Computed values

We ran GGA-PBEsol on Ga4Sb3P (P-43m) and found that its bulk modulus K is 57 GPa.
When ordered Hf0.5Zr0.5S1.5Se0.5 (P3m1) is calculated with PBE+D3(BJ), the bulk modulus K is 39 GPa.
We ran PET-OMAD-S (machine-learned potential) on YSc2Al3N6 (C2/m) and found that its bulk modulus K is 196 GPa.
We ran PET-OMat-S (machine-learned potential) on HfWB (P3m1) and found that its bulk modulus K is 186 GPa.
We ran GGA-PBEsol on manganous sulfide (P63/mmc) and found that its bulk modulus K is 47 GPa. Measurements on MnS (Fm-3m) find a bulk modulus of 72 GPa.
We ran PET-OMAD-S (machine-learned potential) on ordered Hg0.25Zn0.75S0.5Se0.5 (P3m1) and found that its bulk modulus K is 63 GPa.
We ran MACE-MPA-0 (machine-learned potential) on ZrHf3O8 (Cmmm) and found that its bulk modulus K is 206 GPa.
When copper is calculated with GGA-PBE, the bulk modulus K is 138 GPa. Experiment gives it a bulk modulus of 140 GPa (293 K, soft).